Calculated properties

HfO2 in the polar orthorhombic Pca2_1 structure with V replacing 12.5% of the cations and 3.12% of the cation sites left empty for charge compensation, stress-free, one quasi-random Hf27V4O64 cell, uniform polarization reversal with the polar and spacer layers swapping roles by DFT-PBEsol (remark: not checked against measurements) => ferroelectric switching barrier 59.4 meV per formula unit, energy of the switched state relative to the initial state, with the dopant sites unchanged 21.7 meV per formula unit, Ps along c (ΔP/2) 45.1 μC cm⁻²
Pmmn Cu3Al(100) with a flat, clean surface, 92 Å² surface cell, with the a axis shorter than b by PBEsol + Boltzmann transport (remark: the same calculation in r2SCAN missed its lab check on pure metals) => degree of diffuse electron scattering, 1 - p (0 when purely specular) 0.100, thickness-normalized surface resistivity contribution, Δρ·t per surface, thick film, current-direction average 1.61 μΩ cm nm, thickness-normalized surface resistivity contribution, Δρ·t per surface, thick film, [001] current direction 1.24 μΩ cm nm, thickness-normalized surface resistivity contribution, Δρ·t per surface, thick film, [010] current direction 1.99 μΩ cm nm, diffuse scattering fraction 1 - p before relaxation (0 for specular scattering) 0.103, slope of film resistivity versus inverse thickness per surface, thick-film limit, if surface scattering were fully diffuse 16.14 μΩ cm nm
gas-phase dissociation AlF3(thf)⁻ (rearranged) → AlF3⁻ + THF, thf: tetrahydrofuran by ωB97M-V//ωB97X-D3(BJ) (remark: not checked against measurements) => 0 K dissociation energy 1.97 eV
cubic Y2O3 in Ia-3, Al on Y's site next to interstitial H, in its lowest form at each charge by DFT-r2SCAN (remark: not checked against measurements) => relaxation volume of the defect with charge +2, electron chemical potential at the VBM -5.5 Å3, relaxation volume ΔV_rel of the +2 charge state, Fermi energy at the conduction band edge 3.2 Å3
amorphous InGaZnO4, O atom (bonded to 1 In, 1 Ga and 1 Zn; 2.71 Å from the defect) at interstitial H (charge +1; as a hydroxyl; nearest metals Zn at 2.5 Å, Ga at 2.5 Å, In at 2.6 Å, Zn at 2.6 Å and In at 2.9 Å) by LAK on r2SCAN geometries (remark: such values missed their lab check; a learned potential made the glass; includes a lasting rearrangement of the glass) => ¹⁷O QCC (C_Q) 4.08 MHz
amorphous SiO2 with 1.4 free OH groups per square nanometre, ligand transfer O* + Hacac → O-H* + acac*, which hands acac to a top Si atom (originally bonded to 4 O), 1.45 nm² cell by rev-vdW-DF2//r2SCAN+rVV10 (remark: not checked against measurements; one patch of a glass that a learned potential made; the site is in a strained three-membered ring; the surface is metastable, as it has a lower form) => adsorption energy of the reactant in the initial state, negative when bound -1.48 eV, E(product) − E(separated reactants) -0.92 eV, reaction energy (from the separated reactants to the product, in the surface's lowest form found) -1.27 eV
antipolar Pbca phase of HfO2 with Sr substituted on 3.12% of the cation sites and 1.56% of the O sites vacant for charge compensation, clamped to the polar phase's (001) plane at 0% biaxial strain, in its own lowest orientation, one quasi-random Hf31SrO63 cell by DFT-r2SCAN (remark: not checked against measurements) => relative energy (polar Pca2_1 film = 0) -15.7 meV per formula unit
monoclinic ZrO2, hydrogen interstitial, charge +1, no free-carrier scattering, 1e20 defects/cm³, axes a < b < c by HSE06 (partly with r2SCAN force constants) + T-matrix and Boltzmann transport (remark: the same calculation in r2SCAN missed its lab check on dopants that give free carriers; the defect's scattering is probably a little low; the host's anharmonic force constants fit less well than usual) => a-axis phonon thermal conductivity at 300 K 10.4 W m-1 K-1, lattice thermal conductivity along the b axis at 300 K 12.5 W m-1 K-1, phonon thermal conductivity normal to the (001) plane at 300 K 9.23 W m-1 K-1
electron-impact fragmentation of RuH(CO) gas into the anion RuH⁻ and the cation CO⁺ by PBE0-D3(BJ)//ωB97X-D3(BJ) (remark: not checked against measurements) => thermochemical threshold Eth(0 K) 15.64 eV
AlAs, tellurium atom occupying an arsenic lattice site, in the growth that favours it most, with chemical potentials relative to the elements of -0.95 eV for Te and -1.25 eV for As by r2SCAN with HSE06 band edges (remark: not checked against measurements) => E_form at the VBM (q = +1) -0.91 eV, E_form at the VBM (q = -1) 3.71 eV, formation energy with the Fermi level at midgap 0.14 eV
HfIrSn in P-62m, no. 189, r2SCAN structure by LAK + Boltzmann transport with a constant mean free path (remark: the same calculation in r2SCAN missed its lab check; so anisotropic that a polycrystal's value can lie far from the mean; numerically unsure, as it hardly conducts in one direction) => ordinary Hall coefficient R0 at 295 K in a weak field parallel to a (negative for electron-like carriers) 23.3 ×10⁻¹⁰ m³/C, ordinary weak-field Hall coefficient at 295 K with the field along the c axis (negative for electron-like carriers) 75.8 ×10⁻¹⁰ m³/C, directional mean of the ordinary Hall coefficient for ωcτ ≪ 1 at 295 K (RH < 0 for electrons) 40.8 ×10⁻¹⁰ m³/C
an intermediate of the gas-phase ligand exchange WF6 + TiCl4 → WClF5 + TiCl3F, singlet, with both the old and the new bonds by ωB97X-D3(BJ) => entropy relative to the separated reactants at 298 K and 1 bar -146.2 J/(mol K), net charge of the first reactant fragment from Hirshfeld population analysis -0.04 e
pristine Co(0001), C atom (in C2H5; bonded to 2 H and C, and to 3 Co of the surface) of reacted GaEt3 (split into C4H10Ga (on Co) and C2H5 (on Co)), coverage 1.19 per nm² by r2SCAN ΔSCF on r2SCAN+rVV10 geometries (remark: its lab check passed, but had no case like this; other products may be lower) => C 1s core-level binding energy relative to EF (calibrated against one experimental peak) 283.90 eV
thermal ALD of Ru on Ru(0001) from Ru(cymene)(tmm), then CH3CH2I, then H2, doses: 10 Pa for 2 s then 100 Pa for 10 s then 100 Pa for 10 s, with 5 s purges, cymene: p-cymene, tmm: trimethylenemethane by a mean-field microkinetic model on optB88-vdW//rev-vdW-DF2 (worse than guessing on published processes) (remark: this model missed its lab check; the model has no sink for the precursor's carbon, so any that stays limits growth; self-limited growth, with solid C favoured) => net growth per cycle of ruthenium at a deposition temperature of 300 °C 0.20 atoms/nm², net growth per cycle of ruthenium at a deposition temperature of 400 °C 0.51 atoms/nm²
alpha-Al2O3 in R-3c, interstitial As, charge +3, no free-carrier scattering, averaged over directions by HSE06 (partly with r2SCAN force constants) + T-matrix and Boltzmann transport (remark: the same calculation in r2SCAN missed its lab check on dopants that give free carriers; the defect's scattering is probably a little low) => threshold defect concentration (10% decrease in lattice thermal conductivity κ_lat, 300 K) 1.6e+19 cm^-3, threshold defect concentration (50% decrease in lattice thermal conductivity κ_lat, 300 K) 2.6e+20 cm^-3
an isolated pair of neutral K and Sc atoms, lowest electronic state found, spin-unrestricted by scalar-relativistic r2SCAN => number of unpaired electrons (nα − nβ) at r = 2 Å 2, number of unpaired electrons (nα − nβ) at r = 2.2 Å 2, number of unpaired electrons (nα − nβ) at r = 2.4 Å 2, number of unpaired electrons (nα − nβ) at r = 2.6 Å 2, number of unpaired electrons (nα − nβ) at r = 2.8 Å 2